{"formula": "W2MoSi6", "sg": "Fmmm", "case": "(110) surface, 5.9 Å film", "xc": "GGA-PBEsol", "work function φ [eV]": 4.91}
{"formula": "Ca3GaAl2Sb", "sg": "Imm2", "case": "(100)-oriented surface, 10.8 Å film", "xc": "GGA-PBE", "work function φ [eV]": 3.49}
{"formula": "ScNbS4", "sg": "P2/m", "case": "sheet, 2 layers", "xc": "GGA-PBE", "work function φ [eV]": 6.24}
{"formula": "VWN2", "sg": "Imm2", "case": "(100) surface, 4.2 Å film", "xc": "GGA-PBEsol", "work function φ [eV]": 4.17}
{"formula": "Bi4S3Te3", "case": "substitutional P on the S site (3-fold site) in a sheet, 1 in 6", "xc": "DFT-LDA", "remark": "doubtful", "work function φ [eV]": 5.91}
{"formula": "1T-PtSSe", "case": "2D sheet, 3 layers", "xc": "PBE+D3(BJ)", "work function φ [eV]": 5.61}
{"formula": "ScInNb2S4Se4", "sg": "Cm", "case": "sheet, 1 layer", "xc": "r²SCAN+rVV10", "work function φ [eV]": 5.66}
{"formula": "Hf2VCN2", "sg": "Imm2", "case": "(010)-oriented surface, 8.9 Å film", "xc": "GGA-PBEsol", "remark": "not the ground state; doubtful", "work function φ [eV]": 3.01}
{"formula": "C49 titanium disilicide", "sg": "Cmcm", "case": "(001)-oriented surface, 7.1 Å film", "xc": "rVV10", "work function φ [eV]": 4.59, "experimental value": "TiSi2 (Fddd): work function 3.95 eV"}
{"formula": "niccolite (nickel monoarsenide)", "case": "(11-20)-oriented surface, 11.0 Å film", "xc": "GGA-PBEsol", "work function φ [eV]": 4.78}
{"formula": "RuRhAl2", "sg": "P4/mmm", "case": "(110)-oriented surface, 10.5 Å film", "xc": "GGA-PBEsol", "work function φ [eV]": 4.82}
{"formula": "Ni3Sn3Bi", "sg": "Cm", "case": "(010)-oriented surface, 8.2 Å film", "xc": "GGA-PBEsol", "work function φ [eV]": 4.49}
{"formula": "KMnS2", "sg": "C2/c", "case": "(001) surface, 4.9 Å film", "xc": "RPBE+U", "work function φ [eV]": 4.68}
{"formula": "TaS2", "case": "neutral S-on-Ta antisite in a sheet, 36-atom cell", "xc": "r2SCAN meta-GGA", "work function φ [eV]": 5.22}
{"formula": "elemental cadmium", "case": "slab cut parallel to the (111) plane, about 13 Å thick, with Sb for the outermost Cd", "xc": "GGA-PBE", "remark": "doubtful", "work function φ [eV]": 4.28}
{"formula": "α-Na2MgPb", "case": "(10-10)-oriented surface, 8.9 Å film", "xc": "TPSS", "work function φ [eV]": 3.03}
{"formula": "FeTeS", "sg": "Pmn21", "case": "(010) surface, 19.4 Å film", "xc": "GGA-PBEsol", "remark": "doubtful", "work function φ [eV]": 4.86}
{"formula": "Si3C", "case": "slab cut parallel to the (11-20) plane, about 8 Å thick, with Sn for the outermost Si", "xc": "GGA-PBE", "work function φ [eV]": 4.04}
{"formula": "TiNiSi2", "sg": "Pmmn", "case": "(100)-oriented surface, 7.7 Å film", "xc": "GGA-PBEsol", "work function φ [eV]": 4.65}
{"formula": "CuZnSe2", "sg": "R3m", "case": "(11-20)-oriented surface, 5.8 Å film", "xc": "r2SCAN meta-GGA", "work function φ [eV]": 5.84}
{"formula": "L11 NiCu", "sg": "R-3m", "case": "(11-20) surface, 4.9 Å film", "xc": "DFT-LDA", "work function φ [eV]": 4.91}
{"formula": "zinc blende iron mononitride", "sg": "F-43m", "case": "(110)-oriented surface, 16.2 Å film", "xc": "r2SCAN meta-GGA", "remark": "doubtful", "work function φ [eV]": 4.93}
{"formula": "B1 germanium carbide", "case": "(001)-oriented surface, 4.3 Å film", "xc": "DFT-LDA", "work function φ [eV]": 4.88}
{"formula": "Mg2ZnSi2", "sg": "P2/c", "case": "(001)-oriented surface, 13.3 Å film", "xc": "GGA-PBE", "work function φ [eV]": 3.38}
{"formula": "niobium diarsenide", "sg": "C2/m", "case": "(100)-oriented surface, 12.2 Å film", "xc": "GGA-PBEsol", "work function φ [eV]": 4.69}
{"formula": "NiAs-type vanadium monophosphide", "sg": "P63/mmc", "case": "(10-10)-oriented surface, 8.1 Å film", "xc": "GGA-PBE", "work function φ [eV]": 4.76}
{"formula": "TaWO4", "sg": "Cmmm", "case": "(010)-oriented surface, 10.6 Å film", "xc": "GGA-PBE", "work function φ [eV]": 4.47}
{"formula": "RuCoSi2", "sg": "P21", "case": "(100)-oriented surface, 4.6 Å film", "xc": "GGA-PBE", "work function φ [eV]": 4.58}
{"formula": "L12 AuAg3", "sg": "Pm-3m", "case": "(111)-oriented surface, 7.2 Å film", "xc": "GGA-PBE", "work function φ [eV]": 4.69}
{"formula": "aluminum orthoniobate", "sg": "Cmmm", "case": "(100)-oriented surface, 9.5 Å film", "xc": "DFT-LDA", "work function φ [eV]": 6.89}
{"formula": "VPBr", "sg": "P3m1", "case": "2D sheet, 1 layer", "xc": "optB88-vdW", "remark": "doubtful", "work function φ [eV]": 5.11}
{"formula": "PdNiGe", "sg": "P4/nmm", "case": "(001)-oriented surface, 6.3 Å film", "xc": "GGA-PBE", "work function φ [eV]": 4.41}